Simulation summary

LDA gives half-Heusler LiMgP an atomic volume of 17.2 A^3/atom.

SevenNet-0 (machine-learned potential) predicts that Cs2BiF6 (P-3m1) has an atomic volume of 22.3 A^3/atom.